DFT results

Crystal & System & Functional & Remark & Isotropic Ga-69 hyperfine coupling constant of the atom with the largest spin density, charge state 0 [MHz] \\
\hline
H_i near the amorphous-SiO2/β-Ga2O3(-201) heterointerface & 5.2 Å into the β-Ga2O3 from interface 2, bonded to 1 O at charge +1, bonded to 2 Ga at charge -1 & HSE & one site in one model; the H stays a proton, with its electrons on the stack's own atoms; this method missed its lab check & 2227.4 \\